Relaxed structures from a DFT study of Mn on Ga's site at the threading edge (a-type) dislocation in GaN (P63mc)

They can include metastable forms and reference structures, such as a clean host or a free molecule. Learned potentials proposed many of the starting structures, and made any amorphous part.

The defect in the dipole's cell (Ga339MnN340, charge +2, net moment 2 μB), relaxed in r2SCAN:
680
Lattice="27.1075 0 -0.0001 1.6682 27.6389 -0.0003 0 0 10.3674" pbc="T T T"
Ga 19.482 0.197 0.004
Ga 22.841 0.234 0.003
Ga 16.12 0.286 0.004
Ga 26.238 0.379 0.002
Ga 2.54 0.549 0.001
Ga 12.718 0.478 0.003
Ga 5.942 0.686 0.002
Ga 9.315 0.66 0.002
Ga 17.84 2.938 -0.001
Ga 14.497 3.056 -0.001
Ga 11.094 3.258 0
Ga 7.634 3.444 0.002
Ga 1.458 17.226 0
Ga 13.758 17.233 0.001
Ga 4.515 17.378 0
Ga 7.613 17.43 -0.001
Ga 10.708 17.381 0
Ga 18.477 19.749 0.026
Ga 23.84 19.727 0.026
Ga 26.851 19.934 0.002
Ga 15.463 19.956 0.003
Ga 2.863 20.085 0.001
Ga 12.353 20.101 0.002
Ga 6.027 20.169 0
Ga 9.199 20.175 0
Ga 24.724 22.529 0.006
Ga 17.563 22.563 0.008
Ga 28.111 22.719 0.002
Ga 4.326 22.849 0
Ga 14.195 22.761 0.003
Ga 7.615 22.905 -0.001
Ga 10.895 22.875 0
Ga 19.436 25.139 0.013
Ga 22.847 25.114 0.013
Ga 16.01 25.343 0.006
Ga 26.28 25.282 0.006
Ga 2.575 25.456 0.002
Ga 12.624 25.528 0.003
Ga 5.945 25.584 0.001
Ga 9.282 25.613 0.001
Ga 21.128 22.348 0.065
N 21.161 19.369 1.577
N 18.02 8.424 1.944
N 21.159 8.378 1.943
N 24.302 8.428 1.943
N 14.921 8.562 1.945
N 27.413 8.573 1.943
N 3.329 8.798 1.936
N 11.902 8.777 1.939
N 6.139 9.196 1.892
N 9.089 9.175 1.895
N 19.624 11.169 1.933
N 22.695 11.169 1.933
N 16.583 11.305 1.937
N 25.742 11.305 1.935
N 1.63 11.536 1.937
N 13.593 11.529 1.939
N 4.564 11.831 1.925
N 10.663 11.817 1.927
N 7.618 11.945 1.923
N 21.159 13.909 1.918
N 18.145 14.031 1.926
N 24.176 14.022 1.925
N 15.177 14.288 1.938
N 27.147 14.283 1.936
N 3.019 14.525 1.934
N 12.202 14.523 1.936
N 6.071 14.663 1.934
N 9.158 14.661 1.934
N 19.68 16.701 1.908
N 22.638 16.688 1.906
N 16.76 17.04 1.937
N 25.559 17.024 1.935
N 1.45 17.244 1.94
N 13.766 17.254 1.941
N 4.51 17.386 1.94
N 7.613 17.435 1.941
N 10.713 17.39 1.941
N 26.871 19.946 1.94
N 15.442 19.971 1.943
N 2.872 20.085 1.945
N 12.345 20.105 1.947
N 6.028 20.165 1.947
N 9.196 20.172 1.947
N 19.482 0.168 1.971
N 22.835 0.201 1.969
N 16.126 0.254 1.971
N 26.235 0.343 1.965
N 12.724 0.447 1.97
N 2.537 0.516 1.966
N 9.318 0.639 1.973
N 5.942 0.665 1.972
N 17.839 2.917 1.963
N 21.154 2.889 1.961
N 24.485 2.947 1.961
N 14.498 3.032 1.965
N 0.752 3.083 1.963
N 11.096 3.231 1.971
N 4.171 3.269 1.969
N 7.636 3.44 1.984
N 19.527 5.624 1.954
N 22.789 5.63 1.954
N 16.261 5.696 1.958
N 26.072 5.715 1.956
N 12.958 5.847 1.964
N 2.292 5.876 1.962
N 5.71 6.149 1.976
N 9.554 6.119 1.978
N 18.448 19.783 1.951
N 23.868 19.763 1.95
N 21.136 22.285 2.026
N 17.563 22.542 1.971
N 24.729 22.508 1.969
N 14.192 22.743 1.963
N 28.115 22.695 1.96
N 4.326 22.83 1.957
N 7.614 22.889 1.957
N 10.893 22.86 1.959
N 19.444 25.102 1.983
N 22.842 25.077 1.983
N 26.276 25.247 1.969
N 16.016 25.311 1.971
N 2.572 25.423 1.963
N 12.628 25.503 1.967
N 5.943 25.559 1.964
N 9.283 25.592 1.965
Ga 19.729 18.504 2.508
Ga 22.585 18.488 2.507
Ga 19.491 2.022 2.593
Ga 16.15 2.106 2.594
Ga 22.828 2.051 2.592
Ga 26.199 2.181 2.593
Ga 12.762 2.292 2.596
Ga 2.495 2.353 2.596
Ga 5.926 2.522 2.6
Ga 9.336 2.497 2.6
Ga 21.158 4.731 2.59
Ga 17.879 4.759 2.59
Ga 24.447 4.786 2.59
Ga 0.662 4.915 2.591
Ga 14.579 4.872 2.592
Ga 4.056 5.102 2.598
Ga 11.205 5.067 2.599
Ga 7.644 5.298 2.638
Ga 16.426 7.533 2.59
Ga 19.576 7.462 2.589
Ga 22.745 7.468 2.588
Ga 25.903 7.55 2.589
Ga 1.906 7.695 2.59
Ga 13.326 7.671 2.592
Ga 4.915 7.899 2.589
Ga 10.315 7.877 2.591
Ga 21.16 10.207 2.586
Ga 18.066 10.256 2.588
Ga 24.256 10.26 2.587
Ga 15.018 10.402 2.59
Ga 27.311 10.411 2.589
Ga 3.198 10.64 2.588
Ga 12.028 10.623 2.589
Ga 6.115 10.989 2.592
Ga 9.112 10.974 2.593
Ga 19.621 12.987 2.583
Ga 22.696 12.985 2.582
Ga 16.589 13.137 2.586
Ga 25.735 13.134 2.585
Ga 1.607 13.381 2.586
Ga 13.614 13.377 2.587
Ga 4.58 13.647 2.59
Ga 10.645 13.637 2.591
Ga 7.614 13.75 2.591
Ga 21.156 15.701 2.58
Ga 18.124 15.844 2.582
Ga 24.193 15.832 2.581
Ga 15.189 16.132 2.588
Ga 27.134 16.125 2.587
Ga 3.021 16.355 2.59
Ga 12.199 16.354 2.59
Ga 6.074 16.485 2.59
Ga 9.152 16.484 2.591
Ga 16.862 18.88 2.599
Ga 25.453 18.859 2.598
Ga 1.365 19.079 2.589
Ga 13.847 19.091 2.591
Ga 4.472 19.216 2.589
Ga 10.751 19.222 2.59
Ga 7.614 19.265 2.589
Ga 19.181 21.529 2.599
Ga 23.111 21.504 2.6
Ga 15.796 21.781 2.589
Ga 26.503 21.751 2.588
Ga 2.71 21.91 2.587
Ga 12.503 21.932 2.589
Ga 5.986 21.996 2.588
Ga 9.243 22.004 2.589
Ga 21.14 24.18 2.604
Ga 24.609 24.345 2.595
Ga 17.675 24.383 2.596
Ga 28.024 24.525 2.592
Ga 14.274 24.58 2.593
Ga 4.288 24.664 2.591
Ga 7.618 24.726 2.591
Ga 10.933 24.698 2.592
Ga 22.83 26.948 2.596
Ga 19.46 26.973 2.596
Ga 26.235 27.089 2.594
Ga 16.054 27.159 2.595
Ga 2.536 27.258 2.594
Ga 5.933 27.402 2.593
Ga 9.291 27.439 2.594
Ga 12.653 27.35 2.595
Ga 7.608 8.441 2.717
N 19.707 18.489 4.432
N 22.609 18.47 4.429
N 21.159 4.748 4.547
N 17.88 4.776 4.549
N 24.447 4.808 4.547
N 0.661 4.943 4.55
N 16.428 7.532 4.536
N 19.576 7.465 4.536
N 22.744 7.473 4.536
N 25.901 7.552 4.534
N 1.899 7.689 4.53
N 13.333 7.663 4.533
N 4.899 7.882 4.521
N 10.329 7.86 4.525
N 7.606 8.156 4.513
N 18.06 10.248 4.529
N 21.159 10.204 4.528
N 24.262 10.253 4.528
N 15.008 10.384 4.531
N 27.322 10.395 4.529
N 3.212 10.619 4.528
N 12.013 10.6 4.531
N 6.132 10.943 4.509
N 9.094 10.926 4.511
N 19.614 12.979 4.519
N 22.702 12.978 4.518
N 16.573 13.118 4.525
N 25.75 13.116 4.523
N 1.625 13.357 4.529
N 13.596 13.351 4.53
N 4.596 13.62 4.523
N 10.628 13.609 4.524
N 7.614 13.725 4.521
N 21.155 15.696 4.504
N 18.112 15.827 4.512
N 24.206 15.815 4.51
N 15.179 16.108 4.531
N 27.144 16.102 4.529
N 3.031 16.335 4.53
N 12.189 16.333 4.532
N 6.078 16.469 4.53
N 9.148 16.468 4.53
N 25.447 18.839 4.533
N 16.868 18.859 4.536
N 1.361 19.066 4.537
N 13.851 19.076 4.539
N 4.471 19.209 4.538
N 10.751 19.213 4.539
N 7.614 19.26 4.538
N 5.984 22.007 4.548
N 9.246 22.013 4.548
N 19.49 2.043 4.557
N 16.146 2.132 4.558
N 22.83 2.077 4.555
N 26.201 2.215 4.554
N 12.756 2.325 4.561
N 2.499 2.391 4.559
N 9.332 2.526 4.571
N 5.929 2.551 4.57
N 14.579 4.894 4.552
N 4.057 5.136 4.561
N 11.201 5.099 4.563
N 7.639 5.319 4.597
N 19.211 21.525 4.577
N 23.074 21.497 4.576
N 15.814 21.788 4.56
N 26.483 21.76 4.559
N 2.702 21.922 4.551
N 12.511 21.94 4.552
N 21.138 24.197 4.581
N 17.676 24.405 4.566
N 24.605 24.367 4.565
N 14.276 24.603 4.559
N 28.021 24.554 4.557
N 4.288 24.689 4.554
N 7.619 24.747 4.554
N 10.934 24.719 4.555
N 19.456 26.995 4.566
N 22.831 26.969 4.565
N 26.236 27.121 4.559
N 16.05 27.189 4.562
N 2.538 27.294 4.557
N 5.936 27.433 4.559
N 12.649 27.379 4.562
N 9.291 27.465 4.561
Ga 19.482 0.197 5.188
Ga 22.841 0.235 5.186
Ga 16.119 0.286 5.187
Ga 26.239 0.38 5.186
Ga 2.54 0.55 5.185
Ga 12.717 0.479 5.187
Ga 5.942 0.686 5.185
Ga 9.315 0.66 5.186
Ga 17.84 2.938 5.183
Ga 21.156 2.911 5.182
Ga 24.487 2.973 5.181
Ga 0.752 3.113 5.182
Ga 14.497 3.057 5.183
Ga 4.17 3.299 5.182
Ga 11.094 3.259 5.183
Ga 7.634 3.444 5.185
Ga 19.53 5.633 5.178
Ga 22.788 5.641 5.178
Ga 16.267 5.703 5.178
Ga 26.067 5.726 5.176
Ga 2.284 5.883 5.174
Ga 12.966 5.851 5.176
Ga 9.55 6.125 5.175
Ga 5.713 6.157 5.174
Ga 18.022 8.416 5.179
Ga 21.159 8.373 5.178
Ga 24.301 8.422 5.178
Ga 14.926 8.547 5.181
Ga 27.407 8.56 5.179
Ga 3.319 8.781 5.181
Ga 11.911 8.759 5.182
Ga 9.059 9.131 5.171
Ga 6.167 9.153 5.169
Ga 19.62 11.156 5.177
Ga 22.699 11.155 5.177
Ga 16.574 11.286 5.179
Ga 25.751 11.287 5.178
Ga 1.637 11.516 5.178
Ga 13.585 11.507 5.179
Ga 4.58 11.81 5.178
Ga 10.646 11.796 5.179
Ga 7.617 11.931 5.179
Ga 21.158 13.891 5.174
Ga 18.13 14.007 5.177
Ga 24.19 13.998 5.176
Ga 15.159 14.262 5.178
Ga 27.165 14.258 5.177
Ga 3.036 14.507 5.18
Ga 12.184 14.503 5.181
Ga 6.077 14.653 5.181
Ga 9.151 14.651 5.182
Ga 19.664 16.683 5.154
Ga 22.653 16.669 5.153
Ga 16.742 17.013 5.182
Ga 25.577 16.997 5.181
Ga 1.462 17.228 5.183
Ga 13.753 17.235 5.184
Ga 4.517 17.378 5.183
Ga 7.613 17.431 5.183
Ga 10.706 17.381 5.184
Ga 23.858 19.732 5.165
Ga 18.457 19.754 5.167
Ga 26.869 19.939 5.189
Ga 15.444 19.962 5.19
Ga 2.871 20.086 5.184
Ga 12.345 20.103 5.185
Ga 6.029 20.169 5.183
Ga 9.197 20.175 5.184
Ga 21.127 22.344 5.232
Ga 24.727 22.538 5.201
Ga 17.56 22.571 5.2
Ga 28.114 22.722 5.187
Ga 14.192 22.764 5.187
Ga 4.327 22.851 5.184
Ga 7.615 22.906 5.183
Ga 10.893 22.877 5.184
Ga 19.434 25.14 5.196
Ga 22.849 25.115 5.196
Ga 16.008 25.346 5.191
Ga 26.282 25.285 5.19
Ga 2.576 25.457 5.186
Ga 12.623 25.529 5.186
Ga 5.945 25.585 5.184
Ga 9.282 25.614 5.185
Ga 21.163 19.214 5.31
N 26.234 0.343 7.149
N 2.537 0.516 7.15
N 17.839 2.917 7.147
N 21.154 2.889 7.145
N 24.485 2.947 7.145
N 14.498 3.032 7.149
N 0.752 3.083 7.146
N 19.527 5.624 7.138
N 22.789 5.631 7.138
N 16.261 5.696 7.141
N 26.072 5.716 7.14
N 12.958 5.847 7.148
N 2.292 5.876 7.146
N 18.02 8.424 7.128
N 21.159 8.378 7.127
N 24.302 8.429 7.127
N 14.92 8.562 7.129
N 27.413 8.573 7.127
N 3.33 8.797 7.12
N 11.901 8.776 7.123
N 6.14 9.195 7.076
N 9.089 9.174 7.079
N 19.625 11.171 7.117
N 22.695 11.17 7.116
N 16.583 11.306 7.121
N 25.742 11.304 7.119
N 1.63 11.536 7.121
N 13.593 11.529 7.123
N 4.564 11.83 7.108
N 10.663 11.817 7.11
N 7.618 11.945 7.107
N 21.159 13.914 7.102
N 18.145 14.031 7.111
N 24.176 14.021 7.11
N 15.176 14.287 7.121
N 27.148 14.281 7.12
N 3.02 14.525 7.118
N 12.201 14.522 7.12
N 6.071 14.662 7.117
N 9.158 14.661 7.118
N 19.675 16.714 7.081
N 22.644 16.698 7.078
N 16.756 17.038 7.123
N 25.563 17.02 7.121
N 1.452 17.244 7.123
N 13.764 17.254 7.125
N 4.511 17.386 7.124
N 7.613 17.435 7.124
N 10.712 17.39 7.125
N 21.165 19.473 7.114
N 18.429 19.773 7.106
N 23.889 19.751 7.103
N 26.883 19.948 7.129
N 15.431 19.973 7.131
N 2.875 20.085 7.13
N 12.341 20.105 7.131
N 6.029 20.165 7.131
N 9.196 20.172 7.131
N 14.194 22.743 7.147
N 28.112 22.695 7.145
N 4.326 22.83 7.141
N 7.614 22.889 7.141
N 10.894 22.86 7.143
N 2.571 25.422 7.147
N 5.943 25.559 7.147
N 9.283 25.592 7.149
N 19.482 0.17 7.155
N 22.836 0.203 7.152
N 16.125 0.256 7.155
N 12.724 0.446 7.154
N 9.318 0.639 7.157
N 5.942 0.665 7.156
N 11.096 3.231 7.154
N 4.171 3.269 7.153
N 7.636 3.44 7.168
N 5.71 6.149 7.16
N 9.554 6.119 7.161
N 21.134 22.314 7.188
N 17.572 22.536 7.164
N 24.716 22.5 7.163
N 19.443 25.108 7.167
N 22.843 25.083 7.166
N 26.273 25.245 7.154
N 16.018 25.31 7.156
N 12.628 25.503 7.151
Ga 21.156 15.712 7.748
Ga 19.7 18.507 7.727
Ga 22.619 18.486 7.723
Ga 19.491 2.023 7.777
Ga 16.149 2.107 7.777
Ga 22.828 2.052 7.776
Ga 26.198 2.181 7.777
Ga 12.762 2.292 7.78
Ga 2.495 2.353 7.779
Ga 5.926 2.522 7.784
Ga 9.337 2.497 7.784
Ga 21.158 4.731 7.773
Ga 17.879 4.76 7.774
Ga 24.447 4.787 7.773
Ga 0.662 4.915 7.775
Ga 14.578 4.872 7.776
Ga 4.055 5.101 7.781
Ga 11.205 5.067 7.783
Ga 7.644 5.298 7.822
Ga 16.426 7.533 7.774
Ga 19.576 7.462 7.772
Ga 22.745 7.468 7.772
Ga 25.903 7.55 7.773
Ga 1.906 7.694 7.774
Ga 13.326 7.671 7.775
Ga 4.915 7.899 7.773
Ga 10.315 7.877 7.775
Ga 21.159 10.208 7.77
Ga 18.066 10.257 7.772
Ga 24.256 10.261 7.771
Ga 15.018 10.402 7.774
Ga 27.311 10.411 7.772
Ga 3.198 10.639 7.772
Ga 12.028 10.623 7.773
Ga 6.115 10.989 7.775
Ga 9.112 10.974 7.776
Ga 19.622 12.989 7.766
Ga 22.695 12.987 7.766
Ga 16.589 13.137 7.77
Ga 25.735 13.134 7.769
Ga 1.607 13.381 7.77
Ga 13.614 13.376 7.771
Ga 4.58 13.646 7.774
Ga 10.644 13.637 7.775
Ga 7.615 13.75 7.775
Ga 18.127 15.845 7.761
Ga 24.192 15.832 7.76
Ga 15.187 16.131 7.771
Ga 27.136 16.123 7.77
Ga 3.022 16.354 7.773
Ga 12.198 16.354 7.774
Ga 6.074 16.485 7.774
Ga 9.152 16.484 7.775
Ga 16.858 18.883 7.769
Ga 25.458 18.861 7.767
Ga 1.37 19.078 7.774
Ga 13.842 19.09 7.775
Ga 4.474 19.216 7.773
Ga 10.749 19.222 7.774
Ga 7.614 19.265 7.773
Ga 19.22 21.499 7.753
Ga 23.063 21.467 7.751
Ga 15.803 21.781 7.77
Ga 26.494 21.75 7.768
Ga 2.708 21.91 7.771
Ga 12.504 21.933 7.772
Ga 5.985 21.996 7.772
Ga 9.243 22.004 7.772
Ga 21.139 24.188 7.781
Ga 24.603 24.338 7.777
Ga 17.679 24.377 7.778
Ga 28.023 24.524 7.776
Ga 14.275 24.579 7.777
Ga 4.287 24.664 7.775
Ga 7.618 24.726 7.775
Ga 10.933 24.698 7.776
Ga 22.831 26.95 7.779
Ga 19.459 26.976 7.779
Ga 26.233 27.088 7.777
Ga 16.055 27.158 7.779
Ga 2.535 27.258 7.777
Ga 12.653 27.35 7.778
Ga 5.933 27.402 7.777
Ga 9.291 27.439 7.778
Ga 7.608 8.441 7.901
N 19.49 2.043 9.741
N 16.146 2.131 9.742
N 22.83 2.076 9.739
N 26.201 2.213 9.738
N 12.757 2.324 9.745
N 2.498 2.39 9.743
N 21.159 4.747 9.731
N 17.879 4.776 9.733
N 24.447 4.807 9.731
N 0.661 4.942 9.734
N 14.579 4.893 9.736
N 4.057 5.136 9.745
N 11.201 5.099 9.747
N 16.428 7.531 9.72
N 19.576 7.465 9.72
N 22.745 7.473 9.719
N 25.901 7.552 9.718
N 1.899 7.689 9.714
N 13.333 7.663 9.717
N 4.899 7.883 9.705
N 10.329 7.86 9.708
N 7.606 8.156 9.697
N 18.059 10.246 9.713
N 21.159 10.203 9.711
N 24.263 10.252 9.712
N 15.008 10.384 9.715
N 27.321 10.395 9.713
N 3.212 10.619 9.712
N 12.014 10.6 9.714
N 6.131 10.944 9.693
N 9.094 10.927 9.695
N 19.613 12.975 9.702
N 22.703 12.974 9.702
N 16.574 13.119 9.708
N 25.749 13.118 9.707
N 1.624 13.358 9.713
N 13.597 13.352 9.714
N 4.596 13.62 9.707
N 10.628 13.609 9.708
N 7.614 13.726 9.704
N 21.155 15.682 9.676
N 18.127 15.833 9.695
N 24.191 15.821 9.693
N 15.185 16.11 9.715
N 27.137 16.104 9.713
N 3.028 16.336 9.714
N 12.192 16.333 9.716
N 6.077 16.469 9.714
N 9.149 16.468 9.714
N 22.556 18.448 9.674
N 19.762 18.467 9.678
N 25.407 18.837 9.714
N 16.909 18.856 9.717
N 1.348 19.064 9.723
N 13.865 19.074 9.724
N 4.467 19.209 9.722
N 10.756 19.213 9.723
N 7.614 19.26 9.722
N 15.821 21.783 9.743
N 26.475 21.755 9.741
N 2.698 21.92 9.734
N 12.515 21.938 9.735
N 5.983 22.006 9.732
N 9.247 22.012 9.732
N 17.683 24.396 9.75
N 24.597 24.357 9.748
N 14.278 24.6 9.743
N 28.019 24.551 9.74
N 4.287 24.688 9.738
N 7.619 24.747 9.738
N 10.935 24.718 9.739
N 22.831 26.968 9.75
N 26.234 27.118 9.742
N 16.051 27.186 9.746
N 2.538 27.292 9.741
N 5.936 27.432 9.743
N 12.65 27.378 9.746
N 9.291 27.465 9.745
N 9.332 2.525 9.754
N 5.929 2.551 9.753
N 7.639 5.318 9.781
N 19.252 21.49 9.753
N 23.025 21.457 9.751
N 21.138 24.193 9.768
N 19.456 26.994 9.751
Mn 21.168 19.47 10.211
Ga 21.156 2.91 10.366
Ga 24.486 2.973 10.365
Ga 0.752 3.112 10.365
Ga 4.17 3.299 10.366
Ga 19.529 5.632 10.362
Ga 22.788 5.641 10.361
Ga 16.267 5.703 10.362
Ga 26.067 5.726 10.36
Ga 2.283 5.883 10.358
Ga 12.966 5.851 10.36
Ga 9.55 6.125 10.359
Ga 5.713 6.157 10.357
Ga 18.022 8.415 10.362
Ga 21.159 8.373 10.361
Ga 24.301 8.421 10.361
Ga 14.926 8.547 10.364
Ga 27.407 8.56 10.363
Ga 3.318 8.782 10.364
Ga 11.911 8.759 10.366
Ga 9.059 9.131 10.354
Ga 6.167 9.153 10.353
Ga 19.62 11.153 10.361
Ga 22.699 11.153 10.361
Ga 16.575 11.287 10.362
Ga 25.75 11.287 10.361
Ga 1.637 11.517 10.362
Ga 13.585 11.507 10.363
Ga 4.58 11.81 10.362
Ga 10.646 11.796 10.362
Ga 7.617 11.931 10.363
Ga 21.158 13.882 10.356
Ga 18.132 14.008 10.359
Ga 24.188 14 10.358
Ga 15.16 14.262 10.362
Ga 27.164 14.258 10.361
Ga 3.036 14.507 10.364
Ga 12.185 14.503 10.365
Ga 6.077 14.653 10.365
Ga 9.151 14.651 10.365
Ga 22.63 16.649 10.363
Ga 19.688 16.663 10.364
Ga 16.752 17.008 10.365
Ga 25.567 16.992 10.364
